monoclinic Au2AgNaSe2 (space group C2/m, No. 12); PET-OMat-S (machine-learned potential); Hill shear modulus: 5.54 GPa; Hill Young's modulus EH: 14.57 GPa; Poisson's ratio νH in the Hill approximation: 0.316; speed of sound (longitudinal, polycrystalline): 1.760 km s⁻¹; aggregate shear-wave velocity VS: 0.913 km s⁻¹; θD from elastic constants: 99.69 K
rhombohedral HgBaS2 (space group R-3m, No. 166); RS-DDH; theoretical energy gap: 4.08 eV
orthorhombic Nb2HfCaB8 (space group Immm, No. 71); DFT-r2SCAN; mass density: 6.869 g/cm^3; mean nearest-neighbour distance: 2.029 Å; a-axis length: 3.108 Å; b-axis length: 5.408 Å; lattice parameter c: 14.12 Å; mean distance between the hafnium site and the 18 closest atoms: 2.754 Å
orthorhombic YTeF (space group Pnma, No. 62), fixed YSeF cell; DFT-PBEsol; largest normal-mode wavenumber at the simulation cell's Brillouin-zone center: 475.7 cm^-1